α-quartz GeO₂ (P3₁21, No. 152), interstitial Si atom; DD-RSH-CAM (remark: a lower state may be missing; the host's gap may be too wide; the guest may have taken a host atom's site; this method missed its lab check); ε(+4/+2) − Ev: 3.45 eV; Ec − ε(+4/+2): 5.21 eV
lutetium osmium boride (LuOsB₂) (Pnma, No. 62), structure optimized with r2SCAN, axes chosen so that c > a > b; LAK + Boltzmann transport with a constant mean free path (remark: not checked against measurements); transverse Lorentz-force magnetoresistance Δρ/ρ (mean over three axes, B × MFP = 100 T nm): 1.9 %; transverse Lorentz-force magnetoresistance Δρ/ρ (mean over three axes, B × MFP = 1000 T nm): 54 %; three-axis-averaged longitudinal orbital magnetoresistance at Bλ = 100 T·nm: 1.1 %; three-axis-averaged longitudinal orbital magnetoresistance at Bλ = 1000 T·nm: 18 %
the gas-phase dissociative electron attachment e⁻ + CH2SiH3 → SiH2CH2 + H⁻, parent molecule: silylmethyl radical; r²SCAN-D4//ωB97X-D3(BJ) (remark: not checked against measurements); 0 K thermochemical threshold energy: 1.84 eV
a shorted capacitor of polar (Pca21) Hf0.5Zr0.5O2 (001) between Mo(110) electrodes, 8 cation planes thick, ordered alloy, bcc Mo strained to fit the film, abrupt single-domain model, polarization counted from cubic fluorite, with 1/2 N added for each outermost cation at its top interface, polarized away from the top interface; RPBE on r²SCAN+rVV10 geometries (remark: not checked against measurements; includes any change in the interface's reconstruction); energy relative to the stoichiometric interface (N₂ reference at 0 K, uncorrected): -1.29 eV per N added
Ir substituting for Al at the metastable form of the coincidence interface of IrAl(110) with O-terminated α-quartz SiO2(0001), substituting on the most open Al site, one antisite atom per 1.27 nm², matched at 10:6 surface cells, rotated by 0°, SiO2 strained by 1.4% and -0.6%; r²SCAN (remark: not checked against measurements; an idealized interface, with no sites tried inside the SiO2; the partner has distorted; the clean interface may be only metastable; the host has moments that may be an artifact); impurity segregation energy with respect to a substitutional lattice site in bulk IrAl (negative if bound): -1.23 eV
atomic Br adsorbed on bare NiAl(110), coverage 1.08 per nm²; rev-vdW-DF2 (remark: the same calculation in r2SCAN+rVV10 missed its lab check); adsorbate binding energy Eb (more negative = stronger binding): -2.97 eV; adsorption energy relative to ½ Br₂: -1.73 eV
gas-phase dissociation Mo(NtBu)Br2 → MoBr2 + NtBu; PBE0-D3(BJ)//ωB97X-D3(BJ) (remark: not checked against measurements); dissociation energy at 0 K: 4.79 eV
Ru(CO)₄⁺ + PF₃ + 2e⁻ channel in electron ionization of gas-phase Ru(CO)₄(PF₃); r²SCAN-D4//ωB97X-D3(BJ) (remark: not checked against measurements); 0 K thermochemical threshold energy: 9.22 eV
bixbyite In₂O₃ (Ia3̄, No. 206), Cr incorporated on the In sublattice, In site surrounded by 6 O atoms averaging 2.19 Å away, m_tot(q = +2) = 1 μB, m_tot(q = +1) = 2 μB; HSE06 (remark: such values missed their lab check); E(q = +2, Req of q = +1) − E(q = +2, Req of q = +2): 1.06 eV; HR factor, q = +2, starting at the q = +1 geometry: 27; effective phonon energy ħΩ in charge state +2, along the +2/+1 configuration coordinate: 35 meV; E(q = +1, Req of q = +2) − E(q = +1, Req of q = +1): 1.25 eV; HR factor, q = +1, starting at the q = +2 geometry: 35; effective phonon energy ħΩ in charge state +1, along the +2/+1 configuration coordinate: 32 meV
amorphous mixed oxide of indium, gallium and zinc in the atomic proportions 2:1:1, O atom (bonded to 2 In and 1 Ga at 1.80 to 2.19 Å), no defects, quench #1; r²SCAN with semicore states (remark: such values missed their lab check; a learned potential made the glass); C_Q(¹⁷O): 5.46 MHz
amorphous Si₂N₂O surface terminated with 1.7 NH₂, 3.4 OH and 3.4 NH groups per nm², reaction O-H* + HfCp(NMe2)3 → O-Hf(NMe2)3* + CpH (HfCp(NMe2)3 = (cyclopentadienyl)tris(dimethylamido)hafnium), 1.18 nm² supercell; r²SCAN+rVV10 (remark: this method missed its lab check on barriers; its edge-sharing tetrahedra may be unusually reactive; one patch of a glass that a learned potential made; the slab has a lower form); activation barrier from the adsorbed state: 0.95 eV; ETS relative to the separated reactants: -0.06 eV
near-interface Si dangling bond with two C and one N back-bonds at nitrided SiO₂ on 4H-SiC(112̄0), 0.6 Å into the 4H-SiC from interface 2, total charge -1, reaction: Si-H → bare Si + H in a nearby bond; r²SCAN + harmonic transition-state theory (remark: one path at one site in one model; the bonds that change differ from those named; only H's modes are counted; no tunnelling; the same calculation in HSE06 missed its lab check); reverse H/D kinetic isotope effect at 125 °C: 2.6; reverse H/D kinetic isotope effect at 400 °C: 1.9
shorted FeCAP made of (001)-oriented Pca21 Hf₀.₅Zr₀.₅O₂ and W(110) electrodes, 8 cation planes thick, ordered alloy, bcc W strained to fit the film, abrupt single-domain model, polarization counted from cubic fluorite, with 1 O removed for each outermost cation at its top interface; PBEsol with a finer k-mesh on r²SCAN+rVV10 geometries (remark: not checked against measurements); energy difference between polarization states (up minus down): 0.43 J/m2
methylated amorphous SiO₂ with 2.8 × 10¹⁴ Si-CH₃/cm² and 1.4 × 10¹⁴ OH/cm² (SiOCH model), butylphosphonic acid adsorbed, 1.45 nm² supercell; transition-state theory on optB88-vdW//r²SCAN+rVV10 (remark: not checked against measurements; one patch of a glass that a learned potential made; the slab may have a lower form); Arrhenius Ea for molecular desorption at 250 °C: 1.33 eV; log10 k_des (k_des in s⁻¹) for desorption of the intact molecule at 150 °C: 3.6; log10 k_des (k_des in s⁻¹) for desorption of the intact molecule at 250 °C: 6.6; log10 k_des (k_des in s⁻¹) for desorption of the intact molecule at 350 °C: 8.7; log10 k_des (k_des in s⁻¹) for desorption of the intact molecule at 450 °C: 10.1
amorphous InGaZnO₄ generated with a cooling rate of 3 K/ps, In atom (with a share of the trapped electrons; neighbours O at 2.14, 2.22 and 2.39 Å; nearest metal Ga at 3.22 Å; 4.11 Å from the defect) at interstitial H (charge -1; as a hydroxyl; nearest metals Ga at 2.3 Å, Ga at 2.5 Å, In at 2.7 Å, In at 2.9 Å and Ga at 2.9 Å); r²SCAN (remark: not checked against measurements; a learned potential made the glass; it may ionize in a larger cell; metals trap two of the electrons, and in HSE06 such forms are almost never as stable as charge +1; includes a lasting rearrangement of the glass; without the cell's charged background, about 0.2 eV higher per unit of positive charge; with the core hole its sign may differ); initial-state In 1s core-level binding energy shift relative to the In average in the defect-free film: -0.10 eV; initial-state contribution to the In 1s binding energy shift, referenced to the same atom with no defect present: -0.25 eV
perovskite SrTiO₃/CaTiO₃ (110) superlattice, 1/1 cation-layer stacking, stress-free; PBEsol (remark: not checked against measurements); total energy relative to the perovskite end members (0.5 SrTiO₃ + 0.5 CaTiO₃): 35.3 meV per formula unit
HfO2 (Pca21), vacancy of Hf next to a vacancy of O, charge -1, spin 1/2, on the O site with 3 Hf at a mean 2.10 Å, about C1 symmetry, nucleus: Hf with 7 O at 2.03 to 2.25 Å, 2.08 Å from the atom with the most spin; PBEsol on HSE06 geometries (remark: this charge is never the stable one; the electron may be partly the host's own; the isotropic part lacks core polarization); isotropic component of the ¹⁷⁷Hf hyperfine tensor: -17.8 MHz; dipolar ¹⁷⁷Hf hyperfine coupling constant T (A∥ = a_iso + 2T): 0.32 MHz
gas-phase reaction Sc(acac)3 → Sc(CH3C(O)CHC(CH2)O)(acac) + Hacac, Hacac: acetylacetone (enol), acac: acetylacetonate; RPBE//ωB97M-V (remark: the same calculation in ωB97M-V missed its lab check on main-group barriers; the saddle lies below the separated products); enthalpy of activation at 298 K for a single step: 186.3 kJ/mol
atomic Si adsorbed on Si-terminated C54-TiSi2(111) precovered with 8.8 Si per nm², 1.36 nm² cell; rev-vdW-DF2 (remark: this method missed its lab check on clean surfaces); energy of formation from SiH₄(g) and H₂(g): 0.36 eV
conversion of [Sr(H₂O)₉]²⁺ to dissolved [Sr(C₂O₄)(H₂O)₆] in water with uptake of one C₂O₄²⁻ and loss of 3 H₂O, ligand, in any protonation state: oxalate; LC-ωPBE-D3(BJ)/SMD//B3LYP-D4 with no outer waters (remark: the same calculation in ωB97M-V/SMD missed its lab check; the method's mean absolute error on like measurements is 8.8 log units); lg K for complex formation at 25 °C: 8.5
hydroxylated α-Al₂O₃(0001) surface with 15.3 bridging OH groups per nm², band of the O-H stretch of OH bonded to Mo (one mode per cell) at the reacting site after the step O-MoF5* + H2O → O-MoF4(OH)* + HF (earlier: MoF6 binds at O-H and loses F as HF), cell area 1.4 nm²; r²SCAN+rVV10 (remark: the product may have lower forms); d_avg of the bonds involved in the stretching mode: 0.966 Å; Cartesian interatomic force constant along the bond: 48.2 eV/Å²
wet-etch step in which aqueous HF₂⁻ breaks the Si-N bond of the SiCN cluster model Si(NH₂)₃-N(CH₃)₂, 3 extra explicit H2O, [etchant] = 1 M, associative pathway; ωB97M-V/C-PCM//B3LYP-D4 (remark: this method missed its lab check); complexation free energy at 25 °C (reactant complex minus separated reactants): 22.2 kJ/mol; ΔG‡(TS1) vs. separated reactants (Si–F formation, 25 °C): 41.6 kJ/mol; Gibbs free energy of the intermediate (adduct) relative to the separated reactants at 25 °C: -9.4 kJ/mol; Gibbs free energy of TS2 (Si–N bond cleavage) relative to the separated reactants at 25 °C: 2.2 kJ/mol; free energy of the product complex with respect to the isolated reactants at 25 °C: -20.4 kJ/mol
organosilicate glass (SiCOH) with 25% of the bridging O atoms replaced by CH₂ (Si₃₂C₁₆O₄₈H₃₂ supercell), one Xe atom, at the limiting constriction of one cell, ringed by 8 Si, 1 C and 7 O atoms, centre 1.81 Å from the nearest atom of the unperturbed matrix, nearest contact Xe–H at 2.71 Å, in the transition state; r²SCAN+rVV10 (remark: the glass is a bond-switching model); largest harmonic wavenumber of the guest species with the host immobilized: 120 cm-1; 2nd highest harmonic normal-mode frequency of the gas species with the glass network fixed: 80 cm-1
HfO₂ (amorphous) contacted on both sides by TaN(001), O atom (bonded to 1 Ta at 2.12 Å and 3 Hf at 2.17 to 2.22 Å; 2.0 Å into the amorphous HfO2 from the electrode's outer plane) in a stack; r²SCAN (remark: one small model of the interface); Bader atomic charge QB(O) in the electronic ground state: -1.37 e; increase in electron population on the core-hole atom from states within about 1 eV of the Fermi energy: 0.00